First-principles data

| crystal | functional | E − E_start [eV] |
|---|---|---|
| Si: the Si(001) surface with 1 Cl, 3 Ge and 2 Si added, structure 83a1b3 | r2SCAN meta-GGA | -0.42 |
| SiO2: α-quartz with 3 C added, structure af207e | r2SCAN meta-GGA | -6.22 |
| MgO: MgO with 2 B and 1 C added, and 1 Mg removed, in charge state −2, structure 1a406a | r2SCAN meta-GGA | -6.25 |
| Ru: the Ru(0001) surface with 1 C, 2 N and 2 H added, structure 4aa50f | PBEsol | -0.20 |
| In2O3: In2O3 with 1 N and 2 H added, in charge state −1, structure fe9f9b | PBEsol | -3.92 |
| Al2O3: α-Al2O3 with 1 C, 1 Mg and 2 H added, and 2 Al removed, in charge state +2, structure 19db26 | PBEsol | -7.51 |
| ZrO2: monoclinic ZrO2 with 1 N and 3 H added, and 2 O removed, in charge state +2, structure fb589f | PBEsol | -4.30 |
| HfO2: polar orthorhombic HfO2 with 1 La, 1 O and 1 Ta added, and 2 Hf removed, in charge state −2, structure be27ce | r2SCAN meta-GGA | -0.34 |